Calculated properties

Q: What does r²SCAN give for Sr2Sc3InO8 (space group Cm) ((100)-plane biaxial strain: +1.5%) (remark: without LO-TO splitting)?
A: The top zone-centre optical mode is 640 cm⁻¹.

Task: estimate the DFT-LDA result for CaCoRuGe2 (space group I-4m2).
Answer: mean atomic volume 16.4 Å³ per atom

Q: What does GGA-PBEsol give for LaAgMgAl4 (space group P4/mmm) (fixed LaAgMgIn4 cell)?
A: The density of states within about 0.2 eV of the Fermi energy is 0.479 states/eV per atom.

Q: What does r²SCAN give for SnHfO3 (space group R3m)?
A: The average ε∞ is 5.208, the zero-frequency electronic refractive index (directional average) is 2.282 and the signed birefringence (nε − nω) is -0.089.

Task: estimate the revPBE0 result for RbIn2TlSe4 (space group P-6m2).
Answer: calculated Eg (direct) 2.248 eV

Q: What does PBEsol+D3 give for InAl2As2Sb (space group P3m1)?
A: The bulk modulus B0 is 62 GPa.

Task: estimate the PET-OMat-S (machine-learned potential) result for Al5P3As2 (space group R3m) ((0001)-plane biaxial strain: +1.2%).
Answer: E(ε) − E(0) 3.197 meV/atom and average in-plane stress (σxx + σyy)/2 (tensile > 0) 1.930 GPa

Task: estimate the GFN1-xTB (tight binding) result for ZrTi3S8 (space group R-3m) (remark: doubtful: the gap is so narrow that the bands may be inverted).
Answer: electron effective mass 1.34 m_0

Q: What does r²SCAN give for SnHfSi2O8 (space group C2/m)?
A: The electron effective mass is 0.43 m_0.

Q: What does HSE06+D3 give for C5N4 (space group R3c) (at 1.5 GPa)?
A: The relative volume change is -11.93 %.

Task: estimate the GGA-PBEsol result for Ba2SbBr (space group R-3m) (remark: doubtful).
Answer: ε(0) 16.3

Q: What does HSE give for RuAsSe (space group P21/c) (fixed FeAsSe cell) (remark: without LO-TO splitting)?
A: The top zone-centre optical mode is 388 cm⁻¹.

Q: What does SG4 give for Zr3Ga (space group Pm-3n)?
A: The mean atomic volume is 20.2 Å³ per atom.

Q: What does GGA-PBEsol give for TiWN (space group P31m)?
A: The formation enthalpy is -1.00 eV per atom.

Q: What does DFT-LDA give for BaRuNiGe2 (space group I-4m2)?
A: The density of states within about 0.2 eV of the Fermi energy is 0.340 states/eV per atom.

Q: What does GGA-PBEsol give for chalcostibite copper antimony disulfide (space group Pnma) ((001)-plane biaxial strain: -0.8%)?
A: The calculated band-gap energy is 0.65 eV.
Experiment gives CuSbS2 (Pnma) an optical gap of 1.5 eV (surface oxidised to antimony oxide, optical measurements).